When a slab model of the (001) surface of ordered In0.5Ga0.5Bi (about 15 Å thick) is calculated with PBEsol, the workfunction is 4.42 eV.

When the ordered Cd0.5Zn0.5Se(11-20) surface in R3m (4.2 Å film) is calculated with HSE06@PBE, the E_vac − E_CBM is 3.52 eV.

When an isolated sheet of ε-indium monoselenide (1 layer) is calculated with rSCAN, the E_vac − E_VBM is 6.34 eV.

When Si(As) (next to 4 Al) in Al2GaPAs2 in P3m1 (1 in 8) is calculated with PBE (remark: doubtful: it includes the strain energy of another functional's geometry), the ΔE_sub is 1.98 eV.